B1 Ge1 Li1 O4 (I-4) by MACE-MPA-0+D3(BJ) (machine-learned potential) => E_f -2.29 eV/atom
Cd4 S1 Te4 Zn1 (R3m) by PBEsol => E_f -0.40 eV/atom
Au1 O3 Se1 (P21/m) by PBEsol => E_f -0.24 eV/atom
Ag1 O3 S1 V1 Zn1 (P1) by LDA (remark: doubtful: it includes the strain energy of another functional's geometry) => E_f -1.55 eV/atom
K2 Li2 Sn1 Te4 (Fmm2) by r2SCAN => E_f -0.95 eV/atom
As1 Bi1 P1 Sb1 Y4 (P2/m) by MACE-MPA-0 (machine-learned potential) => E_f -1.29 eV/atom
Ba2PtCuN (P4/mmm) by LDA (remark: doubtful: it includes the strain energy of another functional's geometry) => E_f -0.46 eV/atom
HfCu3S4 (P-43m) by PET-MAD-S 1.6 (machine-learned potential) => E_f -0.72 eV/atom
ordered Ga0.875Al0.125N (R3m) by r2SCAN => E_f -0.76 eV/atom
Al7As6Sb (R3m) by PBEsol => E_f -0.37 eV/atom
Al1 C1 Ti2 (R-3m) by AM05 => E_f -0.69 eV/atom
Bi2 La2 Lu1 P1 Sb1 Y1 (Pm) by PET-OMAD-S (machine-learned potential) => E_f -1.01 eV/atom
Cd1 Hg1 Te6 Zn4 (P3m1) by TPSS (remark: doubtful: it includes the strain energy of another functional's geometry) => E_f -0.33 eV/atom
HfTa2N (P4/nmm) by OFR2 => E_f -0.95 eV/atom
CoGe2 (I4/mcm) by PET-OMat-S (machine-learned potential) => E_f -0.13 eV/atom
Hf1 S4 Se4 Sn2 Ti1 (P1) by vdW-DF3-opt2 => E_f -0.87 eV/atom
La3 Ru1 Sb1 (Pm-3m) by r2SCAN => E_f -0.69 eV/atom
H4 S1 Y2 (R-3m) by HSE06 (remark: doubtful: it includes the strain energy of another functional's geometry) => E_f -1.16 eV/atom
Mo1 Se8 Ta2 W1 (P3m1) by optB88-vdW => E_f -0.71 eV/atom
ScNi2P2 (I4/mmm) by HSE06 (remark: doubtful: it includes the strain energy of another functional's geometry) => E_f -1.06 eV/atom
La2Sc2Si2N (I4/mmm) by PET-MAD-S 1.6 (machine-learned potential) => E_f -1.23 eV/atom
BaSr2Y4O9 (R3) by PBEsol => E_f -3.28 eV/atom
Al1 In4 P3 Sb2 (Imm2) by PET-OMat-S (machine-learned potential) => E_f -0.18 eV/atom
Al3 Bi4 Ga2 P1 (R3m) by HSE06 => E_f -0.09 eV/atom
Be5 Zr1 (P6/mmm) by PET-OMAD-S (machine-learned potential) => E_f -0.25 eV/atom
Be1 S2 Te2 Zn3 (Amm2) by PET-OMat-S+D3(BJ) (machine-learned potential) => E_f -0.57 eV/atom
Bi1 Ca2 O6 Sb1 (R3) by PBEsol => E_f -2.12 eV/atom
B5N2P2As (R3m) by MACE-MPA-0 (machine-learned potential) => E_f -0.14 eV/atom
Zr4Rh4AsP3 (P-43m) by r2SCAN => E_f -1.18 eV/atom
As3 B7 P2 Sb2 (R3m) by r2SCAN => E_f 0.01 eV/atom
Mg3 Se4 Sn1 (I-42m) by r2SCAN+D3(BJ) => E_f -1.08 eV/atom
Nb1 O8 Si2 Y1 (I-4m2) by revTPSS (remark: doubtful: it includes the strain energy of another functional's geometry) => E_f -2.93 eV/atom